Computed values

Crystal	Space group	Theory	Remark	Fluorine vacancy migration energy for three-dimensional diffusion [eV]
orthorhombic YF3	Pnma	r2SCAN (on a learned potential's structures, which DFT didn't relax again where its forces were small, with any size correction from that potential's own relaxations)	-	0.236
LiYF4	I41/a	r2SCAN (on a learned potential's structures, which DFT didn't relax again where its forces were small, with any size correction from that potential's own relaxations)	-	0.489
CoF2	P42/mnm	r2SCAN+U (on a learned potential's structures, which DFT didn't relax again where its forces were small, with any size correction from that potential's own relaxations)	-	0.596
AgMnF4	P21/c	r2SCAN (on a learned potential's structures, which DFT didn't relax again where its forces were small, with any size correction from that potential's own relaxations)	here with no correction for the supercell's size	0.509